First-principles data

Calculations on the tetragonal Er<sub>5</sub>NiS<sub>4</sub>(001) surface (I4/m, no. 87) with DFT (r2SCAN) yield a non-dissociative NH<sub>3</sub> adsorption energy with the r2SCAN functional of -1.01 eV. Calculations on the trigonal LaMgNi<sub>2</sub>Ge<sub>2</sub>(01-12) surface (P-3m1, no. 164) with DFT (r2SCAN) yield a non-dissociative NH<sub>3</sub> adsorption energy with the r2SCAN functional of -0.99 eV. Calculations on the triclinic Sb<sub>17</sub>S<sub>27</sub>(001) surface (P1, no. 1) with DFT (r2SCAN) yield a non-dissociative NH<sub>3</sub> adsorption energy with the r2SCAN functional of -0.44 eV. With DFT (r2SCAN), we obtain for the cubic HfCo<sub>3</sub>(111) surface (Pm-3m, no. 221) a non-dissociative NH<sub>3</sub> adsorption energy with the r2SCAN functional of -1.16 eV. With DFT (r2SCAN), we obtain for the rhombohedral Ca<sub>2</sub>Ag<sub>12</sub>Ga<sub>5</sub>(11-20) surface (R-3m, no. 166) a non-dissociative NH<sub>3</sub> adsorption energy with the r2SCAN functional of -0.97 eV. Calculations on the cubic Li<sub>15</sub>Pb<sub>4</sub>(111) surface (I-43d, no. 220) with DFT (r2SCAN) yield a non-dissociative NH<sub>3</sub> adsorption energy with the r2SCAN functional of -0.83 eV. Calculations on the rhombohedral Sc<sub>5</sub>Zr<sub>3</sub>N<sub>8</sub>(01-12) surface (R-3m, no. 166) with DFT (r2SCAN) yield a non-dissociative NH<sub>3</sub> adsorption energy with the r2SCAN functional of -0.69 eV. With DFT (r2SCAN), we obtain for the orthorhombic MgCoGe<sub>2</sub>(001) surface (Cmcm, no. 63) a non-dissociative NH<sub>3</sub> adsorption energy with the r2SCAN functional of -0.51 eV. With DFT (r2SCAN), we obtain for the monoclinic Sc<sub>5</sub>AsTe<sub>5</sub>(010) surface (C2/m, no. 12) a non-dissociative NH<sub>3</sub> adsorption energy with the r2SCAN functional of -1.11 eV. With DFT (r2SCAN), we obtain for the orthorhombic ScCoSi(101) surface (Pnma, no. 62) a non-dissociative NH<sub>3</sub> adsorption energy with the r2SCAN functional of -1.10 eV. Calculations on the (001) surface of Hf4BN2 (C2/m) with DFT (r2SCAN) yield a non-dissociative NH<sub>3</sub> adsorption energy with the r2SCAN functional of -1.14 eV. With DFT (r2SCAN), we obtain for the orthorhombic CaCuSn<sub>3</sub>(131) surface (Cmmm, no. 65) a non-dissociative NH<sub>3</sub> adsorption energy with the r2SCAN functional of -0.91 eV. With DFT (r2SCAN), we obtain for the (101) surface of LuCoSn (Pnma) a non-dissociative NH<sub>3</sub> adsorption energy with the r2SCAN functional of -1.20 eV. Calculations on the orthorhombic LaZn<sub>3</sub>Ge(110) surface (Cmcm, no. 63) with DFT (r2SCAN) yield a non-dissociative NH<sub>3</sub> adsorption energy with the r2SCAN functional of -0.84 eV. With DFT (r2SCAN), we obtain for the (001) surface of Hf2MoTl (P4/mmm) a non-dissociative NH<sub>3</sub> adsorption energy with the r2SCAN functional of -1.01 eV. Calculations on the orthorhombic Sc<sub>2</sub>SbS(111) surface (Pnma, no. 62) with DFT (r2SCAN) yield a non-dissociative NH<sub>3</sub> adsorption energy with the r2SCAN functional of -1.29 eV. Calculations on the orthorhombic BaCuSn<sub>3</sub>(131) surface (Cmmm, no. 65) with DFT (r2SCAN) yield a non-dissociative NH<sub>3</sub> adsorption energy with the r2SCAN functional of -0.64 eV. Calculations on a (001)-oriented surface of orthorhombic lanthanum monogermanide (LaGe) (Pnma, no. 62) with DFT (r2SCAN) yield a non-dissociative NH<sub>3</sub> adsorption energy with the r2SCAN functional of -0.82 eV. Calculations on the (110) surface of Zr2MoIn (Fm-3m) with DFT (r2SCAN) yield a non-dissociative NH<sub>3</sub> adsorption energy with the r2SCAN functional of -1.19 eV. With DFT (r2SCAN), we obtain for the hexagonal Th<sub>5</sub>Pb<sub>3</sub>(10-12) surface (P6<sub>3</sub>/mcm, no. 193) a non-dissociative NH<sub>3</sub> adsorption energy with the r2SCAN functional of -1.00 eV. Calculations on the orthorhombic Sc<sub>4</sub>Sb<sub>3</sub>Se(201) surface (Cmmm, no. 65) with DFT (r2SCAN) yield a non-dissociative NH<sub>3</sub> adsorption energy with the r2SCAN functional of -1.05 eV. With DFT (r2SCAN), we obtain for the (111) surface of Ta4Ni2C (Fd-3m) a non-dissociative NH<sub>3</sub> adsorption energy with the r2SCAN functional of -1.59 eV. Calculations on the tetragonal Y<sub>5</sub>NiS<sub>4</sub>(001) surface (I4/m, no. 87) with DFT (r2SCAN) yield a non-dissociative NH<sub>3</sub> adsorption energy with the r2SCAN functional of -0.95 eV. Calculations on the hexagonal Y<sub>4</sub>TlInSe<sub>2</sub>(10-10) surface (P-6m2, no. 187) with DFT (r2SCAN) yield a non-dissociative NH<sub>3</sub> adsorption energy with the r2SCAN functional of -1.02 eV.